- ordered InAl0.5Ga0.5MgO4 (space group Pm): SevenNet-0 (machine-learned potential) shear modulus (Hill average) 55.19 GPa, Young's modulus (Hill average) 147.2 GPa, highest zone-centre vibration of the computed cell 637.5 cm⁻¹, energy of mixing from InGaMgO4 and InAlMgO4 in the R3m structure -1.860 meV/atom, Poisson's ratio (Hill average) 0.333, longitudinal speed of sound in a polycrystal 6.603 km/s
- intermetallic Mn3Co (space group Pm-3m): PET-OMat-S (machine-learned potential) transverse speed of sound in a polycrystal 3.549 km/s, elastic Debye temperature 522.5 K
- clinopyroxene MgCaSi2O6, Cu-on-Mg substitution (CuMg), substitution level 1/4: DFT (PBEsol) lattice constant a 9.812 Å, lattice constant b 8.939 Å, lattice constant c 5.243 Å, mean distance from the doped site to its 6 nearest neighbours 2.094 Å, change in volume per atom 0.191 %
- 1T-TaS2 (space group P-3m1), nanosheet, thickness of 3 layers: optB88-vdW density of states within about 0.2 eV of the Fermi level 0.519 states/eV per atom
- TiVSi4 (space group Amm2), (010) surface, 6.9 Å film: DFT (PBEsol) work function 4.55 eV
- ordered Sb2S1.5Se0.5Te, nanosheet: DFT (PBEsol) (remark: doubtful) ionization potential 5.20 eV
- GaAl3N4 (space group Cm), neutral N vacancy (site 6 of 8), 32-atom cell: HSE06 hybrid DFT (remark: doubtful) net spin moment of the cell 0.500 μB, largest spin moment on one atom 0.046 μB
- intermetallic FeTi (space group Pm-3m), neutral Fe vacancy (VFe), 32-atom simulation cell, Ti-rich chemical potentials: DFT (PBE) (remark: doubtful: it includes the strain energy of another functional's geometry) formation energy 0.73 eV
- Hf3ZrO8 (space group Amm2), neutral O vacancy (site 3 of 6), 24-atom cell: DFT (PBE) calculated widest gap near the Fermi level 2.833 eV, calculated gap between filled and empty levels 1.248 eV
- ordered W0.5Mo0.5Se2 (space group Pmma), nanosheet, thickness of 2 layers: HSE06@PBE electron affinity 3.50 eV
- strontium indium nitride Sr3InN3 (space group P63/m): PW91 volume 20.8 Å³ per atom
- Ta3PbC2Ge2 (space group Cmm2): WC (remark: doubtful: it includes the strain energy of another functional's geometry) formation energy 0.52 eV per atom
- HfZrO4 (space group P21): HSEsol calculated widest gap near the Fermi level 5.207 eV, calculated gap between filled and empty levels 5.207 eV
- InGaAlAs3 (space group Imm2), neutral Al-on-Ga antisite, 30-atom cell: HSE06@PBE calculated widest gap near the Fermi level 1.468 eV, calculated gap between filled and empty levels 1.468 eV
- MoW2S4Se2 (space group Cm): r2SCAN+rVV10 hole mass (harmonic mean over directions) 0.666 m_e
- platinum nickel germanide PtNiGe2 (space group Pmn21), (100) face, 5.4 Å thick film: DFT (PBEsol) density of states within about 0.4 eV of the Fermi level 0.533 states/eV per atom
- In4As3N (space group Pm-3m): DFT (PBEsol) density 7.116 g/cm³, mean distance to the nearest neighbour 2.731 Å, lattice constant a 5.461 Å, mean distance from N to its 6 nearest neighbours 2.731 Å, mean distance from As to its 6 nearest neighbours 2.731 Å
- ordered ZnSi0.75Ge0.25N2 (space group P1), O-on-N substitution (ON) (site 6 of 8), substitution level 1/16: r2SCAN meta-GGA substitution energy 0.10 eV
- magnesium oxide MgO, (001) slab, thickness t ≈ 8 Å: WC calculated smallest direct gap 3.757 eV
- Nb2CN (space group P4/mmm): rev-vdW-DF2 density of states within about 0.4 eV of the Fermi level 0.428 states/eV per atom
- CuPt-ordered GaP0.5As0.5 (11-20), 9.7 Å thick film: DFT (PBEsol) (remark: doubtful: it includes the strain energy of another functional's geometry) surface energy 0.76 J/m²
- barium tin sulfide BaSnS2, (010) slab, approximately 12 Å thick, with Sr on the outermost Ba sites: HSE06@PBE calculated band gap 2.38 eV
- Al2InAs2Sb (space group Imm2), neutral As vacancy (VAs) (next to 2 Al and 2 In), 30-atom host supercell: HSE06 hybrid DFT net spin moment of the cell 1 μB, largest spin moment on one atom 0.093 μB
- WSn2 (space group P6222): DFT (PBE) (remark: doubtful: so small a gap may close between the k-points) calculated band gap 0.09 eV